Calculated properties

Q: What does PBE+D3(BJ) give for AlBiO3 in R-3 (-1.2% biaxial strain in the (0001) plane) (remark: without LO-TO splitting)?
A: The maximum zone-center phonon frequency (no LO-TO splitting) is 719 cm^-1.

Task: estimate the MACE-MPA-0 (machine-learned potential) result for B2Al3As3Sb2 in R3m, No. 160 (remark: without LO-TO splitting).
Answer: maximum zone-center phonon frequency (no LO-TO splitting) 495 cm^-1

Q: What does GGA-PBEsol give for KMgYN2 in P-4m2 (remark: without LO-TO splitting)?
A: The maximum zone-center phonon frequency (no LO-TO splitting) is 510 cm^-1.

Q: What does GGA-PBEsol give for HfZrC2 in R-3m, No. 166 (+2% biaxial strain in the (0001) plane, other dimensions held) (remark: without LO-TO splitting)?
A: The maximum zone-center phonon frequency (no LO-TO splitting) is 651 cm^-1.

Task: estimate the PET-OMat-S (machine-learned potential) result for Hf2MoMnAl2 in Amm2, No. 38 (remark: without LO-TO splitting).
Answer: maximum zone-center phonon frequency (no LO-TO splitting) 445 cm^-1

Task: estimate the GGA-PBE result for HfZrO4 (HZO) in P-4m2, No. 115 (remark: without LO-TO splitting).
Answer: maximum zone-center phonon frequency (no LO-TO splitting) 640 cm^-1

Q: What does r²SCAN give for half-Heusler YPdBi in F-43m (remark: without LO-TO splitting)?
A: The maximum zone-center phonon frequency (no LO-TO splitting) is 158 cm^-1.

Q: What does GGA-PBE give for VTa in Cmmm, No. 65 (remark: without LO-TO splitting)?
A: The maximum zone-center phonon frequency (no LO-TO splitting) is 216 cm^-1.